Computed values

formula, symmetry, method, result
Y3AlN, Pm-3m, r2SCAN meta-GGA, n(Y 4d) per atom summed over filled states 1.9; EF-referenced center of mass of the occupied Y 4d partial DOS -2.31 eV; n(Al 3p) per atom summed over filled states 2.5; EF-referenced center of mass of the occupied Al 3p partial DOS -1.74 eV; n(N 2p) per atom summed over filled states 4.1; EF-referenced center of mass of the occupied N 2p partial DOS -3.98 eV
Zr5GeSb2, I4/mcm, r2SCAN meta-GGA, n(Sb 5s) per atom summed over filled states 1.4; EF-referenced center of mass of the occupied Sb 5s partial DOS -10.32 eV; n(Sb 5p) per atom summed over filled states 3.6; EF-referenced center of mass of the occupied Sb 5p partial DOS -3.73 eV
SrCoSi2, Cmcm, r2SCAN meta-GGA, n(Co 3d) per atom summed over filled states 8.1; EF-referenced center of mass of the occupied Co 3d partial DOS -1.90 eV; n(Si 3p) per atom summed over filled states 3.1; EF-referenced center of mass of the occupied Si 3p partial DOS -3.59 eV
C14H16N2O8Zn, P-1, r2SCAN+rVV10, n(N 2p) per atom summed over filled states 2.4; occupied N 2p band center relative to the valence band maximum -6.96 eV; n(H 1s) per atom summed over filled states 0.6; occupied H 1s band center relative to the valence band maximum -6.25 eV; n(Zn 3d) per atom summed over filled states 10; occupied Zn 3d band center relative to the valence band maximum -4.16 eV
Ca2MgSnCl8, P2/m, r2SCAN+rVV10, n(Sn 5s) per atom summed over filled states 2.0; occupied Sn 5s band center relative to the valence band maximum -4.49 eV; n(Sn 5p) per atom summed over filled states 1.3; n(Cl 3p) per atom summed over filled states 5.7; occupied Cl 3p band center relative to the valence band maximum -2.71 eV
Cu1 In4 Mn1 S8, R3m, r2SCAN meta-GGA, n(In 5p) per atom summed over filled states 1.5; n(S 3p) per atom summed over filled states 4.7; EF-referenced center of mass of the occupied S 3p partial DOS -3.23 eV
RuIr, Pmmn, r2SCAN meta-GGA, n(Ru 4d) per atom summed over filled states 7.2; EF-referenced center of mass of the occupied Ru 4d partial DOS -3.44 eV; n(Ir 5d) per atom summed over filled states 7.8; EF-referenced center of mass of the occupied Ir 5d partial DOS -4.21 eV
Cl6 K1 Ta1, C2/c, r2SCAN+rVV10, n(K 3p) per atom summed over filled states 6.0; occupied K 3p band center relative to the valence band maximum -11.63 eV; n(Ta 5d) per atom summed over filled states 3.2; n(Cl 3p) per atom summed over filled states 5.4; occupied Cl 3p band center relative to the valence band maximum -1.58 eV
Er1 In1 Pd1, P-62m, r2SCAN meta-GGA, n(In 5p) per atom summed over filled states 2.3; EF-referenced center of mass of the occupied In 5p partial DOS -2.45 eV
pyrite-type PtP2, -, r2SCAN meta-GGA, n(Pt 5d) per atom summed over filled states 8.6; occupied Pt 5d band center relative to the valence band maximum -4.59 eV; n(P 3p) per atom summed over filled states 3.5; occupied P 3p band center relative to the valence band maximum -4.16 eV
Ba1 Ga1 Rh1 Sr1, R3m, r2SCAN+rVV10, n(Ba 5p) per atom summed over filled states 6.0; EF-referenced center of mass of the occupied Ba 5p partial DOS -14.16 eV; n(Rh 4d) per atom summed over filled states 8.7; EF-referenced center of mass of the occupied Rh 4d partial DOS -2.29 eV; n(Ga 4s) per atom summed over filled states 1.5; EF-referenced center of mass of the occupied Ga 4s partial DOS -6.55 eV
FePd5P, P4/mmm, r2SCAN meta-GGA, n(Fe 3d) per atom summed over filled states 6.3; EF-referenced center of mass of the occupied Fe 3d partial DOS -4.12 eV; n(Pd 4d) per atom summed over filled states 9.2; EF-referenced center of mass of the occupied Pd 4d partial DOS -3.31 eV; n(P 3p) per atom summed over filled states 3.5; EF-referenced center of mass of the occupied P 3p partial DOS -5.46 eV
Ba1 La2 Pt9, R-3m, r2SCAN meta-GGA, n(Ba 5p) per atom summed over filled states 5.9; EF-referenced center of mass of the occupied Ba 5p partial DOS -13.03 eV; n(La 5d) per atom summed over filled states 2.1; EF-referenced center of mass of the occupied La 5d partial DOS -3.50 eV; n(La 4f) per atom summed over filled states 0.2; EF-referenced center of mass of the occupied La 4f partial DOS -2.57 eV
TiRuTe, F-43m, r2SCAN meta-GGA, n(Te 5p) per atom summed over filled states 4.2; occupied Te 5p band center relative to the valence band maximum -4.62 eV
Ni2 Ra1 S4, P21/m, r2SCAN meta-GGA, n(Ni 3d) per atom summed over filled states 8.7; occupied Ni 3d band center relative to the valence band maximum -1.46 eV; n(S 3p) per atom summed over filled states 4.7; occupied S 3p band center relative to the valence band maximum -3.58 eV
Au1 Pt1 Zr1, Cmcm, r2SCAN meta-GGA, n(Zr 4d) per atom summed over filled states 3.0; EF-referenced center of mass of the occupied Zr 4d partial DOS -3.08 eV; n(Pt 5d) per atom summed over filled states 9.0; EF-referenced center of mass of the occupied Pt 5d partial DOS -3.46 eV; n(Au 5d) per atom summed over filled states 9.6; EF-referenced center of mass of the occupied Au 5d partial DOS -5.15 eV
C10H10F2N2O4, P21, r2SCAN+rVV10, n(N 2p) per atom summed over filled states 3.7; occupied N 2p band center relative to the valence band maximum -6.07 eV; n(F 2p) per atom summed over filled states 5.3; occupied F 2p band center relative to the valence band maximum -5.85 eV
Ba1 O8 Si1 V2, C2/m, r2SCAN meta-GGA, n(O 2p) per atom summed over filled states 4.9; occupied O 2p band center relative to the valence band maximum -2.42 eV
C4H24B2MgN4, P21212, r2SCAN+rVV10, n(C 2p) per atom summed over filled states 2.9; occupied C 2p band center relative to the valence band maximum -4.26 eV
Mo6 Ni1 Te8, P1, r2SCAN meta-GGA, n(Te 5p) per atom summed over filled states 4.2; EF-referenced center of mass of the occupied Te 5p partial DOS -3.11 eV
Cu1 O32 W8 Y5, C2, r2SCAN meta-GGA, n(O 2p) per atom summed over filled states 4.8; occupied O 2p band center relative to the valence band maximum -4.88 eV
Ba1 Co1 La1 O4, P212121, r2SCAN+U, n(Ba 5p) per atom summed over filled states 5.9; occupied Ba 5p band center relative to the valence band maximum -11.21 eV; n(La 5d) per atom summed over filled states 1.2; occupied La 5d band center relative to the valence band maximum -2.70 eV; n(La 4f) per atom summed over filled states 0.2; occupied La 4f band center relative to the valence band maximum -1.77 eV
Bi1 Cu1 Ni1, P4/nmm, r2SCAN meta-GGA, n(Ni 3d) per atom summed over filled states 9.0; EF-referenced center of mass of the occupied Ni 3d partial DOS -1.67 eV; n(Cu 3d) per atom summed over filled states 9.8; EF-referenced center of mass of the occupied Cu 3d partial DOS -2.95 eV; n(Bi 6s) per atom summed over filled states 1.8; EF-referenced center of mass of the occupied Bi 6s partial DOS -11.23 eV
Y2ZnSb, Amm2, r2SCAN+rVV10, n(Sb 5p) per atom summed over filled states 3.9; EF-referenced center of mass of the occupied Sb 5p partial DOS -3.19 eV